First-principles data

We ran DFT (r2SCAN) on Sc₂Zn₂Ga (C2/m) and found that its Sc 3d orbital occupancy per atom is 2.0, its DOS-weighted average of E − EF over occupied Sc 3d states is -1.42 eV, its Zn 3d orbital occupancy per atom is 9.9, its DOS-weighted average of E − EF over occupied Zn 3d states is -7.37 eV, its Ga 4s orbital occupancy per atom is 1.4 and its DOS-weighted average of E − EF over occupied Ga 4s states is -6.71 eV.

We ran DFT (r2SCAN) on SrLaCuSi₃ (Fmmm) and found that its L* is 72, its colour parameter a* is -5, its CIELAB b* (+ yellow, − blue) is 1 and its CIE 1976 a,b chroma is 5.

When Sr₂BiO₄ (Pbam) is calculated with DFT (r2SCAN), the G is 48.1 GPa, the Young's modulus is 124 GPa, the Poisson's ratio ν is 0.29, the density is 6.57 g cm⁻³, the B is 98.4 GPa and the universal anisotropy index A^U is 0.28.

When δ-Pd₂Al₃ (P3̄m1) is calculated with DFT (r2SCAN), the average partial charge on palladium by Bader partitioning is -2.63 e and the average partial charge on aluminum by Bader partitioning is 1.76 e.

When BaMnMo₂O₈ (R3̄) is calculated with r2SCAN+U, the elastic constant C11 is 93.3 GPa, the elastic constant C12 is 36.6 GPa, the elastic constant C13 is 34.1 GPa, the elastic constant C33 is 54.7 GPa, the elastic constant C44 is 30.9 GPa and the elastic constant C14 is 14.8 GPa.

When RbNaCuBr₄ (P1̄) is calculated with r2SCAN+U+rVV10, the highest spin moment in any atom-centred sphere is 0.48 μB.

We ran DFT (r2SCAN) on Ti₂Pd₃Au₄ (C2/m) and found that its bare Drude plasma energy is 2.98 eV, its minimum unscreened plasma energy over polarizations is 2.55 eV, its absorptance averaged over the solar spectrum in the opaque limit is 42 %, its daylight transmittance of a 10 nm film is 14 %, its hyperbolic window width is 0.00 eV and its interband ε2 averaged over 800–2500 nm is 33.

We ran r2SCAN+rVV10 on KAgSeCl₆ (P312) and found that its K 3p orbital occupancy per atom is 6.0, its occupied K 3p band centre relative to the VBM is -12.37 eV, its Ag 4d orbital occupancy per atom is 9.9, its occupied Ag 4d band centre relative to the VBM is -1.53 eV, its Se 4p orbital occupancy per atom is 2.9 and its Cl 3p orbital occupancy per atom is 5.4.

When Y3Bi2P (P-3m1) is calculated with r2SCAN+rVV10, the K0 is 70 GPa.

We ran r2SCAN+rVV10 on CuIn₃As₂Se₂ (P4̄m2) and found that its L* is 64, its colour parameter a* is 0.00, its CIELAB b* (+ yellow, − blue) is 0.00 and its CIE 1976 a,b chroma is 0.00.

We ran r2SCAN+rVV10 on CaSn₂N₂ (R3̄m) and found that its electron effective mass in the ab plane is 0.68 mₑ and its effective mass of electrons along the crystallographic c axis is 5.3 mₑ.

When KBaMnBr₅ (C2/c) is calculated with r2SCAN+U+rVV10, the average partial charge on potassium by Bader partitioning is 0.87 e, the average partial charge on barium by Bader partitioning is 1.57 e, the average partial charge on manganese by Bader partitioning is 1.32 e and the average partial charge on bromine by Bader partitioning is -0.75 e.